First-principles data

r²SCAN+rVV10//rev-vdW-DF2 predicts that the reaction Ni(Me-amd)2* → Ni(Me-amd)* + Me-amd* on Al/Ni-terminated NiAl(110) precovered with 5.5 C2H5 per nm² (1.64 nm² cell, Me-amd: N,N'-dimethylacetamidinate) (remark: the same calculation in rev-vdW-DF2 missed its lab check on clean surfaces' barriers; the barrier may be far too high, as the path may not begin at the reactant's lowest pose; counts from the reactant's rearranged layer; the top may be too high, as its layer is in a higher form than the reactant's; the search may have missed a lower arrangement of the layer; the barrier may be far too high, as the top wasn't joined to the reactant; getting through the layer probably has a higher barrier; no saddle, as the path falls straight to the products) has a top of the proposed energy profile, with the gas-phase reactant as the zero of energy of -0.31 eV.
rev-vdW-DF2 gives the reaction SiH3CH3* → SiH2CH3* + H* on Si-terminated Mo3Si(110) precovered with 17.7 Mo per nm² (1.35 nm² cell) (remark: this method missed its lab check on clean surfaces' barriers; no saddle, as the path falls straight to the products; a reactant or product has no intact minimum; further bonds break past the saddle) a top of the proposed energy profile, with the gas-phase reactant as the zero of energy of -1.25 eV.
optB88-vdW//rev-vdW-DF2 predicts that the reaction Si$_{3}$H$_{8}$* → SiH$_{3}$SiH$_{2}$* + SiH$_{3}$* on Si-terminated tetragonal WSi$_{2}$(112) precovered with 9.6 CO per nm² (1.24 nm² cell) (remark: the same calculation in rev-vdW-DF2 missed its lab check on clean surfaces' barriers; the layer has a lower arrangement that the search missed; the surface itself rearranges; counts from the reactant's rearranged layer; the search may have missed a lower arrangement of the layer; may include a further rebuilding of the surface; the layer is metastable; a lower path may have been missed; no saddle, and the path may rise further) has a top of the proposed energy profile, with the gas-phase reactant as the zero of energy of 2.20 eV.
RPBE//rev-vdW-DF2 gives O$_{2}$* → 2 O* on Ir(211) with 1.6 nm⁻² of preadsorbed MeCp (1.82 nm² cell) (remark: any barrier to entering the layer is left out; no saddle was found on the path) a top of the proposed energy profile, with the gas-phase reactant as the zero of energy of -2.03 eV.
r²SCAN+rVV10//rev-vdW-DF2 gives the reaction TiBr4* → TiBr3* + Br* on Al-terminated γ-TiAl(110) precovered with 3.7 CH3CH(CH2)CH3 per nm² (1.37 nm² cell) (remark: the same calculation in rev-vdW-DF2 missed its lab check on clean surfaces' barriers; the surface itself rearranges; the layer rearranges into a higher form than its reference, and a lower one may exist; may include a further rebuilding of the surface; getting through the layer probably has a higher barrier; no saddle, as the path falls straight to the products; the slab's lower magnetic state isn't used) a top of the proposed energy profile, with the gas-phase reactant as the zero of energy of -0.43 eV.
RPBE//rev-vdW-DF2 predicts that the splitting of adsorbed MoO$_{2}$Br$_{2}$ into adsorbed MoO$_{2}$Br and one Br adatom on the Si-terminated (112) face of tetragonal MoSi$_{2}$ precovered with bromine at an areal density of 6.5 atoms/nm² (1.24 nm² cell) (remark: the layer has a lower arrangement that the search missed; the surface itself rearranges; no saddle, and the path may rise further) has a top of the proposed energy profile, with the gas-phase reactant as the zero of energy of 1.51 eV.
optB88-vdW//rev-vdW-DF2 gives SiH$_{4}$(a) → SiH$_{3}$(a) + H(a) on CoSi$_{2}$(110)-Co/Si (remark: the same calculation in rev-vdW-DF2 missed its lab check; it probably has a faster way to split; no saddle, as the path falls straight to the products; a reactant or product has no intact minimum) a top of the proposed energy profile, with the gas-phase reactant as the zero of energy of -0.23 eV.
rev-vdW-DF2 predicts that the reaction RhF6* → RhF5* + F* on Rh(111) precovered with 9.9 O per nm² (1.01 nm² cell) (remark: this method missed its lab check on clean surfaces' barriers; the barrier may be too high, as the path starts above the reactants' lowest state; the layer rearranges into a higher form than its reference, and a lower one may exist; the search may have missed a lower arrangement of the layer; any barrier to entering the layer is left out; no saddle was found on the path) has a top of the proposed energy profile, with the gas-phase reactant as the zero of energy of -1.06 eV.
optB88-vdW//rev-vdW-DF2 predicts that the surface reaction SiH$_{4}$* → SiH$_{3}$* + H* over NiSi(111) (Ni/Si termination) at an iPr-amd coverage of 1.3 per nm² (1.54 nm² cell, iPr-amd: N,N'-diisopropylacetamidinate) (remark: the same calculation in rev-vdW-DF2 missed its lab check on clean surfaces' barriers; any barrier to entering the layer is left out; no saddle was found on the path) has a top of the proposed energy profile, with the gas-phase reactant as the zero of energy of -0.06 eV.
optB88-vdW//rev-vdW-DF2 predicts that the reaction SiH3N(CH3)2* → N(CH3)2* + SiH3* on Ru/Si-terminated CsCl-type RuSi(110) precovered with 6.2 CO per nm² (0.97 nm² cell) (remark: the same calculation in rev-vdW-DF2 missed its lab check on clean surfaces' barriers; the surface itself rearranges; no saddle was found on the path) has a top of the proposed energy profile, with the gas-phase reactant as the zero of energy of -0.79 eV and a highest energy along the proposed pathway minus the clean-surface value, both relative to the gas phase of 0.13 eV.
rev-vdW-DF2 gives the reaction SiH3CH3* → SiH2CH3* + H* on Si-terminated NbSi2(10-12) precovered with 16.9 Nb per nm² (1.53 nm² cell) (remark: this method missed its lab check on clean surfaces' barriers; the surface itself rearranges; the layer rearranges into a lower form than its reference; the layer is metastable; no saddle, as the path falls straight to the products) a top of the proposed energy profile, with the gas-phase reactant as the zero of energy of -2.13 eV.
rev-vdW-DF2 gives the reaction Si2H6* → 2 SiH3* on Si-terminated NiSi2(111) precovered with 5.2 CH2CHCH2 per nm² (1.15 nm² cell) (remark: this method missed its lab check on clean surfaces' barriers; the layer has a lower arrangement that the search missed; the surface itself rearranges; counts from the reactant's rearranged layer; the search may have missed a lower arrangement of the layer; no saddle, and the path may rise further) a top of the proposed energy profile, with the gas-phase reactant as the zero of energy of 2.49 eV.